reaction CoCp(CO)2* → CoCp(CO)* + CO* on Al/Co-terminated CoAl(110)
functional: r²SCAN+rVV10//rev-vdW-DF2
remark: this method puts whole depositions too far uphill; the program warned about an electronic state; the slab's lower magnetic state isn't used
Δ_rE for separately adsorbed species: -0.96 eV

reaction Ru(CH3)Cp(CO)* → RuCp(CO)* + CH3* on Ru(0001)
functional: rev-vdW-DF2
remark: this method puts whole depositions too far uphill
Δ_rE for separately adsorbed species: -0.79 eV

surface step CH3C* + O* → CH2C* + OH* on the (211) face of iridium
functional: RPBE//rev-vdW-DF2
remark: not checked against measurements
Δ_rE for separately adsorbed species: 0.24 eV

amorphous SiO2 with 1.4 free OH per nm², etch step (*O)3Si(OH) + HF(g) → (*O)2SiF(OH) + *OH (HF breaking the Si-O back bond, with a neighbouring group of the surface as the proton's relay), at the Si that starts bonded to O at 1.62, O at 1.63, O at 1.65 and O at 1.66 Å, whose 1.63 Å bond breaks, 1.45 nm² cell
functional: RPBE//r²SCAN+rVV10
remark: not checked against measurements; one patch of a glass that a learned potential made; one site of one small amorphous model; other bonds change too; the surface is metastable, as it has a lower form
E_rxn (product minus isolated reactants): -0.74 eV

elementary step cyclo[C(CH2CH3)CH2CH2CH2CH2CH2]* → cyclo[C(CH2CH3)CH2CH2CH2CH2CH]* + H* on the Mo(110) surface
functional: r²SCAN+rVV10//rev-vdW-DF2
remark: not checked against measurements
Δ_rE for separately adsorbed species: -0.85 eV

H-transfer step from adsorbed CH3CCH2 to the Co(0001) surface, CH3CCH2* → CH2CCH2* + H*
functional: optB88-vdW//rev-vdW-DF2
remark: not checked against measurements; the program warned about an electronic state
Δ_rE for separately adsorbed species: 0.09 eV

the reaction SiCl2F2* → SiCl2F* + F* on Si-terminated IrSi(011) (axes b < a < c)
functional: optB88-vdW//rev-vdW-DF2
remark: not checked against measurements
Δ_rE for separately adsorbed species: -1.33 eV

reaction Sc(acac)3* + H* → Sc(acac)2* + Hacac* on Al/Sc-terminated Al3Sc(111), Hacac: acetylacetone (enol), acac: acetylacetonate
functional: rev-vdW-DF2
remark: this method puts whole depositions too far uphill
Δ_rE for separately adsorbed species: 1.20 eV

decomposition of adsorbed SiI2N(C(CH3)(NCH3))(CH3) to adsorbed SiIN(C(CH3)(NCH3))(CH3) and an adsorbed iodine atom on the silicon-terminated (111) surface of CoSi2
functional: optB88-vdW//rev-vdW-DF2
remark: not checked against measurements
Δ_rE for separately adsorbed species: -0.30 eV

surface step NbF2* + H* ⟶ NbF* + HF* on NbSi2(10-12) terminated by Si
functional: rev-vdW-DF2
remark: this method puts whole depositions too far uphill; the surface itself rearranges
Δ_rE for separately adsorbed species: 1.14 eV

elementary step cyclo[CH2CH2CH2CH2CH]* → cyclo[CH2CH2CH2CHCH]* + H* on the Rh(111) surface
functional: r²SCAN+rVV10//rev-vdW-DF2
remark: not checked against measurements; the slab's lower magnetic state isn't used
Δ_rE for separately adsorbed species: -0.59 eV

the reaction OH* → H* + O* on Mo/Si-terminated tetragonal MoSi2(110)
functional: rev-vdW-DF2
remark: not checked against measurements
Δ_rE for separately adsorbed species: -0.38 eV